First-principles data

[r²SCAN on HSE06 geometries] wurtzite AlN (P63mc), Zr on Al's site next to interstitial N, charge +1, spin 1/2, about C1 symmetry, nucleus: Al with 4 N at 1.85 to 1.87 Å, 2.7 Å from the atom with the most spin: ²⁷Al C_Q = 8.24 MHz, Voronoi spin population of the atom = 0.026 electrons